Pt7Ga2Sn (I4/mmm) by PET-MAD-S 1.6 (machine-learned potential) (remark: without LO-TO splitting) -> highest zone-center phonon 248 cm⁻¹
Fe$_2$Pt$_3$Ni (No. 123) by PET-OMat-S (machine-learned potential) (remark: without LO-TO splitting) -> highest zone-center phonon 246 cm⁻¹
Ni$_2$Ge$_3$O$_8$ (No. 12) by rigid-ion Morse (force field) (remark: without LO-TO splitting) -> highest zone-center phonon 906 cm⁻¹
HfNbAg (No. 129) by PET-OMat-S (machine-learned potential) (remark: without LO-TO splitting) -> highest zone-center phonon 216 cm⁻¹
TiRu$_3$Al$_2$ (No. 164) by PBEsol (remark: without LO-TO splitting) -> highest zone-center phonon 352 cm⁻¹
WNi$_2$ (No. 71) by PBEsol (remark: without LO-TO splitting) -> highest zone-center phonon 269 cm⁻¹
Ga$_3$Al$_2$N$_2$P$_3$ (No. 8) by PET-OMAD-S (machine-learned potential) (remark: without LO-TO splitting) -> highest zone-center phonon 641 cm⁻¹
Sc$_3$Ru$_2$IrAl$_3$ (No. 189) by PET-OMat-S (machine-learned potential) (remark: without LO-TO splitting) -> highest zone-center phonon 364 cm⁻¹
Rb$_2$CdZn$_2$O$_4$ (No. 12) by PBEsol (remark: without LO-TO splitting) -> highest zone-center phonon 461 cm⁻¹
V$_2$Pd$_5$ (No. 15) by PET-OMat-S (machine-learned potential) (remark: without LO-TO splitting) -> highest zone-center phonon 218 cm⁻¹
In$_4$AlN$_5$ (No. 8) by PBEsol (remark: without LO-TO splitting) -> highest zone-center phonon 658 cm⁻¹
Pt5Zn (P4/mmm) by PET-OMat-S (machine-learned potential) (remark: without LO-TO splitting) -> highest zone-center phonon 206 cm⁻¹
In3As2Sb (Cmc21) by PBEsol (remark: without LO-TO splitting) -> highest zone-center phonon 216 cm⁻¹
NbMo$_2$Pt (No. 40) by MACE-MPA-0 (machine-learned potential) (remark: without LO-TO splitting) -> highest zone-center phonon 190 cm⁻¹
YScNi$_2$Zn (No. 44) by MACE-MPA-0 (machine-learned potential) (remark: without LO-TO splitting) -> highest zone-center phonon 212 cm⁻¹
Cd2ZnS2Te (P3m1) by PBEsol (remark: without LO-TO splitting) -> highest zone-center phonon 295 cm⁻¹